DFT results

| compound | symmetry | method | result |
|---|---|---|---|
| La4MgZn2Al | R-3m | r2SCAN | mean Bader effective charge QB of La 0.99 e; mean Bader effective charge QB of Mg -0.18 e; mean Bader effective charge QB of Zn -1.18 e; mean Bader effective charge QB of Al -1.41 e |
| Pd3Au4Zn2 | Immm, #71 | r2SCAN | mean Bader effective charge QB of Pd -0.15 e; mean Bader effective charge QB of Au -0.16 e; mean Bader effective charge QB of Zn 0.54 e |
| CaNiIn4 | Pmma, #51 | r2SCAN | mean Bader effective charge QB of Ca 1.36 e; mean Bader effective charge QB of Ni -0.63 e; mean Bader effective charge QB of In -0.18 e |
| C7H5IO | P21/c, #14 | r²SCAN+rVV10 | mean Bader effective charge QB of C 0.10 e; mean Bader effective charge QB of H 0.07 e; mean Bader effective charge QB of O -1.19 e; mean Bader effective charge QB of I 0.17 e |
| Y5Al4 | C2/m, #12 | r2SCAN | mean Bader effective charge QB of Y 1.39 e; mean Bader effective charge QB of Al -1.74 e |
| RhIrO4 | I41md, #109 | r2SCAN | mean Bader effective charge QB of Rh 1.63 e; mean Bader effective charge QB of Ir 1.96 e; mean Bader effective charge QB of O -0.90 e |
| Y5PtCu4 | P4/mmm | r2SCAN | mean Bader effective charge QB of Y 1.56 e; mean Bader effective charge QB of Pt -1.92 e; mean Bader effective charge QB of Cu -1.47 e |
| NaTl3Te2 | C2/m, #12 | r²SCAN+rVV10 | mean Bader effective charge QB of Na 0.83 e; mean Bader effective charge QB of Tl 0.35 e; mean Bader effective charge QB of Te -0.94 e |
| PtIn5 | I4/mcm, #140 | r2SCAN | mean Bader effective charge QB of Pt -1.25 e; mean Bader effective charge QB of In 0.25 e |
| BaV8O16 | P-1, #2 | r²SCAN+U | mean Bader effective charge QB of Ba 1.72 e; mean Bader effective charge QB of V 2.16 e; mean Bader effective charge QB of O -1.19 e |
| K2MnBr6 | P21/c, #14 | r²SCAN+U+rVV10 | mean Bader effective charge QB of K 0.87 e; mean Bader effective charge QB of Mn 1.43 e; mean Bader effective charge QB of Br -0.53 e |
| Sr3Se2I2 | C2/m, #12 | r²SCAN+rVV10 | mean Bader effective charge QB of Sr 1.52 e; mean Bader effective charge QB of Se -1.48 e; mean Bader effective charge QB of I -0.80 e |
| HgZnS2 | P-4m2, #115 | r2SCAN | mean Bader effective charge QB of Hg 0.59 e; mean Bader effective charge QB of Zn 0.97 e; mean Bader effective charge QB of S -0.78 e |
| Cs2YMg3F12 | R-3m | r2SCAN | mean Bader effective charge QB of Cs 0.95 e; mean Bader effective charge QB of Y 2.39 e; mean Bader effective charge QB of Mg 1.79 e; mean Bader effective charge QB of F -0.81 e |
| Ho2MgSe4 | Fd-3m | r²SCAN+rVV10 | mean Bader effective charge QB of Ho 1.91 e; mean Bader effective charge QB of Mg 1.66 e; mean Bader effective charge QB of Se -1.37 e |
| DyRh2Zn20 | Fd-3m, #227 | r2SCAN | mean Bader effective charge QB of Dy 1.43 e; mean Bader effective charge QB of Rh -0.94 e; mean Bader effective charge QB of Zn 0.02 e |
| Gd2Pd2Pb | P4/mbm, #127 | r2SCAN | mean Bader effective charge QB of Gd 1.54 e; mean Bader effective charge QB of Pd -1.20 e; mean Bader effective charge QB of Pb -0.67 e |
| Mn5Ge3Br16 | Cm | r²SCAN+U+rVV10 | mean Bader effective charge QB of Mn 1.36 e; mean Bader effective charge QB of Ge 1.01 e; mean Bader effective charge QB of Br -0.61 e |
| Fe2CoSnC | Cmmm, #65 | r2SCAN | mean Bader effective charge QB of Fe 0.51 e; mean Bader effective charge QB of Co 0.14 e; mean Bader effective charge QB of Sn 0.17 e; mean Bader effective charge QB of C -1.32 e |
| Cu2Au | Pnma, #62 | r2SCAN | mean Bader effective charge QB of Cu 0.24 e; mean Bader effective charge QB of Au -0.48 e |
| PtRhTe6 | R-3, #148 | r²SCAN+rVV10 | mean Bader effective charge QB of Pt -0.49 e; mean Bader effective charge QB of Rh -0.24 e; mean Bader effective charge QB of Te 0.12 e |
| PbNb5Se8 | C2/m | r2SCAN | mean Bader effective charge QB of Pb 0.79 e; mean Bader effective charge QB of Nb 1.33 e; mean Bader effective charge QB of Se -0.93 e |
| HfCr2Al4 | I4/mmm, #139 | r2SCAN | mean Bader effective charge QB of Hf 1.03 e; mean Bader effective charge QB of Cr -0.13 e; mean Bader effective charge QB of Al -0.19 e |
| ScZr2B6 | P6/mmm, #191 | r2SCAN | mean Bader effective charge QB of Sc 1.58 e; mean Bader effective charge QB of Zr 1.66 e; mean Bader effective charge QB of B -0.82 e |